{"compound": "zinc-blende GaAs", "space_group": "F-43m", "system": "interstitial Zn", "method": "DD-RSH-CAM", "nearest-neighbour Zn–As distance, charge state +2 [Å]": 2.51, "nearest-neighbour Zn–As distance, charge state +1 [Å]": 2.52, "nearest-neighbour Zn–Ga distance, charge state 0 [Å]": 2.55}
{"compound": "dissociation of adsorbed NH₂ into adsorbed NH and H on Rh(211)", "method": "harmonic transition-state theory on rev-vdW-DF2", "remark": "this method missed its lab check on barriers", "log10 k_f(200 °C) in s⁻¹": 2.0, "log10 k_f(300 °C) in s⁻¹": 4.0, "log10 k_f(400 °C) in s⁻¹": 5.4, "log₁₀(k_−1/s⁻¹), reverse step, per site with θ = 1 for each reacting adsorbate, T = 300 °C": 4.7}
{"compound": "lone potassium atom on a free-standing one-layer h-BN membrane with a 21.8° pentagon/heptagon tilt grain boundary of the N-N bonded type", "method": "HSE06+rVV10 on r2SCAN+rVV10 geometries", "remark": "the same calculation in r2SCAN+rVV10 missed its lab check", "binding strength at the deepest site, measured from the isolated atom (positive if bound) [eV]": -0.03, "E_TS (through-sheet penetration, free atom = 0) [eV]": 7.54, "energy relative to an adatom on the pristine sheet at its deepest site [eV]": 0.22, "relative energy of the pass-through transition state (zero: adatom on pristine sheet) [eV]": 7.73}
{"compound": "otherwise H-terminated Si(001)-2×1", "system": "band of the Ge-Si stretch of SiH3 bonded to Ge (mixed with the motion of the slab's own bonds; one mode per cell) at the reacting site after the step Si2H6(g) → SiH3* + SiH3* (at the two atoms of one dimer (bare Si and bare Ge)), simulation cell of 2.4 nm²", "method": "DFT (PBEsol)", "remark": "not checked against measurements; the product may have lower forms; rough, from few k-points", "in-plane infrared intensity I_x + I_y per cell [km/mol]": 0.1}
{"compound": "Os", "space_group": "P63/mmc", "system": "free-standing 1.24 nm diameter [0001] nanowire, 37 atoms per repeat", "method": "RPBE on rescaled r2SCAN geometries", "remark": "functionals differ widely on its moments", "g(E_F), electronic density of states per atom at the Fermi level [states/(eV atom)]": 1.16}
{"compound": "amorphous mixed oxide of indium, gallium and zinc in the atomic proportions 1:1:4", "system": "O atom (neighbours Zn at 1.87 Å (which has 3 O), Zn at 2.02 Å (5 O), Zn at 2.06 Å (4 O), Zn at 2.14 Å (5 O)), pristine, quenched model 1, 1 eV broadening, energies calibrated against the measured ZnO peak", "method": "r2SCAN with a full core hole", "remark": "not checked against measurements; a learned potential made the glass", "X-ray absorption cross-section σ at O K-edge peak 1 of 4 [Mb]": 0.92, "σ_peak (O K-edge, 2nd of 4 peaks) [Mb]": 0.81, "O K-edge XANES intensity at the top of peak 3 of 4 (as a cross section) [Mb]": 0.72, "O K-edge XAS peak cross-section (peak 4 of 4) [Mb]": 0.48}
{"compound": "hexagonal La₂O₃", "space_group": "P3̄m1", "system": "Cr incorporated on the La sublattice, lowest formation energy configuration for each q", "method": "DD-r2SCAN", "remark": "not checked against measurements", "(-/0) CTL above the VBM [eV]": 3.50, "pressure coefficient of the (0/-1) transition level relative to the valence band maximum [meV/GPa]": 6, "pressure dependence of the (0/-1) level depth below E_C, d(E_C − E_T)/dP [meV/GPa]": -3}
{"compound": "cubic CoSi₂", "space_group": "Fm3̄m", "system": "CaF2 prototype, tensile axis ∥ [111], all other σ_ij = 0", "method": "r2SCAN meta-GGA", "remark": "the structure may change to another form before the highest stress; past the first instability in r2SCAN", "lowest vibrational frequency of a small supercell strained 25% in tension (rigid translations removed, imaginary shown as negative) [THz]": -1.46, "lowest vibrational frequency of a small supercell strained 30% in tension (rigid translations removed, imaginary shown as negative) [THz]": -3.43}
{"compound": "inward diffusion of O at the Ru(0001) surface", "system": "1.7 O atoms/nm², from its most stable site on the surface to that up to 2.15 Å deep", "method": "RPBE + harmonic transition-state theory on rescaled rev-vdW-DF2 geometries and vibrations", "lg(k/s⁻¹) at 200 °C": -30.9, "lg(k/s⁻¹) at 300 °C": -23.3, "lg(k/s⁻¹) at 400 °C": -17.9}
{"compound": "Cu (111), bare", "system": "reaction HfCp(NMe2)3 → Hf(C5H5)(NMe2)2* + NMe2* (HfCp(NMe2)3 = (cyclopentadienyl)tris(dimethylamido)hafnium) at a full inhibitor layer of benzotriazole (bound by benzotriazole → C6H4N3* + ½ H2; 4.7 per nm²), less one molecule per cell,, 1.48 nm² periodic slab, gas held at 10 Pa", "method": "transition-state theory on rev-vdW-DF2//r2SCAN+rVV10", "remark": "not checked against measurements; a surface atom is drawn up, over an unknown barrier; from a constrained structure, not a true saddle; the final products' energy is unknown; the inhibitors move aside, over an unknown barrier; with estimated vibrations", "log₁₀ of the net reaction rate per surface site (s⁻¹) at 150 °C, side reactions ignored": -33.6, "log₁₀ of the net reaction rate per surface site (s⁻¹) at 250 °C, side reactions ignored": -28.2, "log₁₀ of the net reaction rate per surface site (s⁻¹) at 350 °C, side reactions ignored": -24.6}
{"compound": "the aqueous conversion of [In(C4H5O6)(H2O)5]²⁺ (octahedral, singlet, ligand bound by 1 carboxyl O, protonated at alcohol O ×2 and carboxyl O) to [In(C4H5O6)(H2O)6]²⁺ (capped trigonal prismatic, singlet, ligand bound by 1 carboxyl O, protonated at alcohol O ×2 and carboxyl O)", "system": "balanced by liquid water; ligand, in any protonation state: L-tartrate", "method": "LC-ωPBE-D3(BJ)/SMD//B3LYP-D4 with no outer waters", "remark": "not checked against measurements", "standard free energy change ΔG° at 25 °C [kJ mol⁻¹]": 19.5}
{"compound": "gas-phase reaction Si(vinyl)(OMe)3 → SiH(OMe)3 + C2H2", "method": "ωB97M(2)//PBE0-D3(BJ)", "remark": "not checked against measurements", "ΔH‡_298K for a single step [kJ mol⁻¹]": 379.4}